{"compound": "cubic GaLiC", "space_group": "F-43m", "method": "PBEsol+D3(BJ)", "cell volume per atom [Å^3/atom]": 10.0}
{"compound": "GaIn6N2As5", "space_group": "R3m", "method": "GFN1-xTB (tight binding)", "cell volume per atom [Å^3/atom]": 23.4}
{"compound": "monoclinic AlGa2PAs2", "space_group": "Cm", "method": "r2SCAN meta-GGA", "cell volume per atom [Å^3/atom]": 21.9}
{"compound": "monoclinic AlSc2YN4", "space_group": "Pm", "method": "RS-DDH", "calculated bandgap energy [eV]": 2.89}
{"compound": "NbVAu2", "space_group": "P4/mmm", "method": "r2SCAN+SOC", "calculated bandgap energy [eV]": 0.00}
{"compound": "La2PtSi3", "space_group": "Imm2", "method": "DFT (PBEsol)", "lowest optical phonon frequency at Γ (imaginary shown as negative) [1/cm]": 79.76}
{"compound": "rhombohedral Hg3CdSTe3", "space_group": "R3m", "method": "HSE06 hybrid DFT", "calculated bandgap energy [eV]": 0.30}
{"compound": "orthorhombic Au2Si", "space_group": "Cmcm", "method": "PET-MAD-S 1.6 (machine-learned potential)", "cell volume per atom [Å^3/atom]": 19.3}
{"compound": "trigonal In2NP", "space_group": "P3m1", "method": "BEEF-vdW", "cell volume per atom [Å^3/atom]": 21.3}
{"compound": "tetragonal WLaN2", "space_group": "P4/mmm", "method": "DFT (PBEsol)", "calculated bandgap energy [eV]": 0.00}
{"compound": "cubic CuCoHf2", "space_group": "Fm-3m", "method": "HSE06 hybrid DFT", "lowest optical phonon frequency at Γ (imaginary shown as negative) [1/cm]": 29.13}
{"compound": "orthorhombic Al5AsSb4", "space_group": "Imm2", "method": "r2SCAN meta-GGA", "unit cell dimension a [angstrom]": 4.303, "b lattice parameter [angstrom]": 21.52, "unit cell dimension c [angstrom]": 6.071, "density ρ [g cm⁻³]": 4.117, "avg. NN distance r_NN [angstrom]": 2.593, "distance from antimony to the closest atom in its first coordination shell [angstrom]": 2.657}
{"compound": "B2 MnNi", "system": "+4.5% uniaxial strain along [001], other dimensions held", "method": "BLYP", "remark": "without LO-TO splitting", "highest-frequency Γ mode without LO–TO splitting [1/cm]": 194}
{"compound": "half-Heusler IrTaGe", "method": "PET-OMAD-S (machine-learned potential)", "formation enthalpy [eV atom⁻¹]": -0.57}
{"compound": "cubic Gd3MgO", "space_group": "Pm-3m", "method": "MACE-MPA-0 (machine-learned potential)", "remark": "not the ground state", "Voigt–Reuss–Hill shear modulus [GPa]": 35.47, "Young's modulus (Voigt–Reuss–Hill average) [GPa]": 91.13, "elastic stiffness c11 [GPa]": 108.3, "elastic stiffness c12 [GPa]": 51.57, "elastic stiffness c44 [GPa]": 41.18, "ν_VRH": 0.284}
{"compound": "monoclinic Ga2Na2OSe3", "space_group": "C2", "method": "r2SCAN+D4", "remark": "without LO-TO splitting", "highest-frequency Γ mode without LO–TO splitting [1/cm]": 626}